First-principles data

With r2SCAN+rVV10 on rev-vdW-DF2 geometries, we obtain for an ordered monolayer of the phosphonic acid C6H7O3P (R-PO(OH)2 → RPO3* + H2, R = phenyl) on bare (111)-oriented aluminum surface (4.84 molecules per nm², 2 per cell) (remark: not checked against measurements; a thicker slab binds a little more weakly; the molecules pull a cation off the surface, and may etch it) a reaction energy per molecule (from the uncoated surface and the gas, negative if favourable) of -4.32 eV.
With optB88-vdW on rev-vdW-DF2 geometries, we obtain for an ordered monolayer of the thiol C18H38S (R-SH → RS* + ½ H2, R = octadecyl) on bare (0001)-oriented titanium surface (5.39 molecules per nm², 2 per cell) (remark: not checked against measurements; r2SCAN+rVV10's magnetism here may be an artefact; without spin, though the layer may be magnetic) a reaction energy per molecule (from the uncoated surface and the gas, negative if favourable) of -4.89 eV.
Calculations on an ordered monolayer of the carboxylic acid C7HF5O2 (R-COOH → RCOO* + ½ H2, R = pentafluorophenyl) on bare (0001)-oriented ruthenium surface (3.17 molecules per nm², 2 per cell) with optB88-vdW on rev-vdW-DF2 geometries (remark: not checked against measurements) yield a reaction energy per molecule (from the uncoated surface and the gas, negative if favourable) of -2.03 eV.
Calculations on an ordered monolayer of the phosphonic acid C11H25O3P (R-PO(OH)2 → RPO3H* + ½ H2, R = undecyl) on bare (111)-oriented platinum surface (5 molecules per nm², 1 per cell) with BEEF-vdW on rev-vdW-DF2 geometries (remark: not checked against measurements; includes a rearrangement of the surface) yield a reaction energy per molecule (from the uncoated surface and the gas, negative if favourable) of -0.80 eV.
With optB88-vdW on rev-vdW-DF2 geometries, we obtain for an ordered monolayer of the phosphonic acid C18H39O3P (R-PO(OH)2 → RPO3H* + ½ H2, R = octadecyl) on bare (110)-oriented tungsten surface (3.54 molecules per nm², 1 per cell) (remark: not checked against measurements) a reaction energy per molecule (from the uncoated surface and the gas, negative if favourable) of -4.80 eV.
Calculations on an ordered monolayer of the thiol C11H24OS (R-SH → RS* + ½ H2, R = 11-hydroxyundecyl) on bare (111)-oriented nickel surface (4.81 molecules per nm², 1 per cell) with BEEF-vdW on rev-vdW-DF2 geometries (remark: not checked against measurements) yield a reaction energy per molecule (from the uncoated surface and the gas, negative if favourable) of -1.90 eV and a work function of the uncoated surface of 5.28 eV.
With BEEF-vdW on rev-vdW-DF2 geometries, we obtain for an ordered monolayer of the phosphonic acid C12H27O3P (R-PO(OH)2 → RPO3H* + ½ H2, R = dodecyl) on bare (0001)-oriented rhenium surface (5.08 molecules per nm², 1 per cell) (remark: not checked against measurements) a reaction energy per molecule (from the uncoated surface and the gas, negative if favourable) of -2.24 eV and a work function of the uncoated surface of 5.23 eV.
With r2SCAN+rVV10 on rev-vdW-DF2 geometries, we obtain for an ordered monolayer of the phosphonic acid C6H2F5O3P (R-PO(OH)2 → RPO3H* + ½ H2, R = pentafluorophenyl) on bare (111)-oriented silver surface (2.78 molecules per nm², 1 per cell) (remark: not checked against measurements) a reaction energy per molecule (from the uncoated surface and the gas, negative if favourable) of -1.68 eV and a work function of the uncoated surface of 4.53 eV.
Calculations on an ordered monolayer of the alcohol C8H18O (R-OH → RO* + H*, R = octyl, H* on a surface anion) on adsorbate-free MgO(100) (3.79 molecules per nm², 1 per cell) with r2SCAN+rVV10 on rev-vdW-DF2 geometries (remark: not checked against measurements; protons moved, so the layer isn't quite the equation's product) yield a reaction energy per molecule (from the uncoated surface and the gas, negative if favourable) of -1.35 eV.
With BEEF-vdW on rev-vdW-DF2 geometries, we obtain for an ordered monolayer of the thiol C11H24OS (R-SH → RS* + ½ H2, R = 11-hydroxyundecyl) on bare (110)-oriented tantalum surface (5.21 molecules per nm², 2 per cell) (remark: not checked against measurements) a reaction energy per molecule (from the uncoated surface and the gas, negative if favourable) of -2.94 eV and a work function of the uncoated surface of 5.01 eV.
With r2SCAN+rVV10 on rev-vdW-DF2 geometries, we obtain for an ordered monolayer of the alkene C13H27N (Si-H* + R-CH=CH2 → Si-CH2CH2R*, R = 11-aminoundecyl) on H/Si(111) (1 ML, on-top sites) (5.21 molecules per nm², 2 per cell) (remark: not checked against measurements) a reaction energy per molecule (from the uncoated surface and the gas, negative if favourable) of -1.98 eV.
With r2SCAN+rVV10 on rev-vdW-DF2 geometries, we obtain for an ordered monolayer of the phosphonic acid C10H6F17O3P (R-PO(OH)2 → RPO3H* + H*, R = 1H,1H,2H,2H-perfluorodecyl, H* on a surface anion) on bare rutile GeO2(110) (2.8 molecules per nm², 1 per cell) (remark: not checked against measurements; sensitive to the slab's thickness) a reaction energy per molecule (from the uncoated surface and the gas, negative if favourable) of -4.20 eV.
Calculations on an ordered monolayer of the phosphonic acid C12H27O3P (R-PO(OH)2 → RPO3H* + H*, R = dodecyl, H* on a surface anion) on bare tetragonal SrTiO3(001), SrO-ended (2.2 molecules per nm², 2 per cell) with BEEF-vdW on rev-vdW-DF2 geometries (remark: not checked against measurements; protons moved, so the layer isn't quite the equation's product; includes a rearrangement of the surface) yield a reaction energy per molecule (from the uncoated surface and the gas, negative if favourable) of -3.94 eV.
Calculations on an ordered monolayer of the sulfonic acid C12H26O3S (R-SO3H → RSO3* + H*, R = dodecyl, H* on a surface anion) on bare rutile TiO2(110) (2.61 molecules per nm², 1 per cell) with BEEF-vdW on rev-vdW-DF2 geometries (remark: not checked against measurements; sensitive to the slab's thickness) yield a reaction energy per molecule (from the uncoated surface and the gas, negative if favourable) of -2.40 eV.
Calculations on an ordered monolayer of the carboxylic acid C8H8O2 (R-COOH → RCOO* + H*, R = benzyl, H* on a surface anion) on bare rutile SnO2(110) (4.66 molecules per nm², 2 per cell) with rev-vdW-DF2 (remark: not checked against measurements; sensitive to the slab's thickness; not every molecule is bonded to the surface; protons moved, so the layer isn't quite the equation's product) yield a reaction energy per molecule (from the uncoated surface and the gas, negative if favourable) of -2.13 eV and a reaction energy per area (from the uncoated surface and the gas, negative if favourable) of -9.9 eV/nm².
With rev-vdW-DF2, we obtain for an ordered monolayer of the sulfonic acid C4H10O3S (R-SO3H → RSO3* + H*, R = butyl, H* on a surface anion) on pristine (0001) surface of hexagonal La2O3 (4.99 molecules per nm², 2 per cell) (remark: not checked against measurements; includes a rearrangement of the surface) a reaction energy per molecule (from the uncoated surface and the gas, negative if favourable) of -2.29 eV and a reaction energy per area (from the uncoated surface and the gas, negative if favourable) of -11.4 eV/nm².
Calculations on an ordered monolayer of the carboxylic acid C8H8O2 (R-COOH → RCOO* + ½ H2, R = benzyl) on bare (111)-oriented iridium surface (4.49 molecules per nm², 2 per cell) with BEEF-vdW on rev-vdW-DF2 geometries (remark: not checked against measurements; a thicker slab probably binds a little more strongly) yield a reaction energy per molecule (from the uncoated surface and the gas, negative if favourable) of -0.46 eV.
Calculations on an ordered monolayer of the amine C12H27N (R-NH2 → RNH2*, R = dodecyl) on bare AlN(10-10) (2.59 molecules per nm², 2 per cell) with BEEF-vdW on rev-vdW-DF2 geometries (remark: not checked against measurements; protons moved, so the layer isn't quite the equation's product) yield a reaction energy per molecule (from the uncoated surface and the gas, negative if favourable) of -3.09 eV.
Calculations on an ordered monolayer of the silanetriol C10H7F17O3Si (O-H* + R-Si(OH)3 → O-Si(OH)2R* + H2O, R = 1H,1H,2H,2H-perfluorodecyl) on fully OH-capped 4H-SiC(0001) surface, one OH per topmost Si (2.44 molecules per nm², 1 per cell) with BEEF-vdW on rev-vdW-DF2 geometries (remark: not checked against measurements; on the hexagonally stacked one of this polytype's two terraces; the silanes aren't cross-linked) yield a reaction energy per molecule (from the uncoated surface and the gas, negative if favourable) of -1.13 eV.
With r2SCAN+rVV10 on rev-vdW-DF2 geometries, we obtain for an ordered monolayer of the alkyne C8H6 (R-C≡CH → RCC* + ½ H2, R = phenyl) on adsorbate-free TiN(100) (3.2 molecules per nm², 2 per cell) (remark: not checked against measurements) a reaction energy per molecule (from the uncoated surface and the gas, negative if favourable) of -0.89 eV and a work function of the uncoated surface of 2.79 eV.
With BEEF-vdW on rev-vdW-DF2 geometries, we obtain for an ordered monolayer of the phosphonic acid C12H27O3P (R-PO(OH)2 → RPO3H* + ½ H2, R = dodecyl) on adsorbate-free ZrN(100) (3.82 molecules per nm², 2 per cell) (remark: not checked against measurements) a reaction energy per molecule (from the uncoated surface and the gas, negative if favourable) of -4.30 eV and a work function of the uncoated surface of 2.71 eV.
Calculations on an ordered monolayer of the sulfonic acid C4H10O3S (R-SO3H → RSO3* + H*, R = butyl, H* on a surface anion) on pristine (10-10) surface of wurtzite ZnO (3.98 molecules per nm², 2 per cell) with optB88-vdW on rev-vdW-DF2 geometries (remark: not checked against measurements) yield a reaction energy per molecule (from the uncoated surface and the gas, negative if favourable) of -3.05 eV.
Calculations on an ordered monolayer of the thiol C6H5F9S (R-SH → RS* + H*, R = 1H,1H,2H,2H-perfluorohexyl, H* on a surface anion) on adsorbate-free GaN(10-10) (2.03 molecules per nm², 1 per cell) with BEEF-vdW on rev-vdW-DF2 geometries (remark: not checked against measurements) yield a reaction energy per molecule (from the uncoated surface and the gas, negative if favourable) of -2.99 eV.
Calculations on an ordered monolayer of the phosphonic acid C10H6F17O3P (R-PO(OH)2 → RPO3H* + ½ H2, R = 1H,1H,2H,2H-perfluorodecyl) on uncoated θ-TaN(0001) whose outermost layer is Ta (3.84 molecules per nm², 2 per cell) with optB88-vdW on rev-vdW-DF2 geometries (remark: not checked against measurements; the uncoated surface has a lower, rebuilt form; a head's P has sunk onto the metal, so it's no plain phosphonate; a packing that reacted further is lower, so the layer may not last; a proton has passed between the heads, so the equation gives their average form) yield a reaction energy per molecule (from the uncoated surface and the gas, negative if favourable) of -4.63 eV.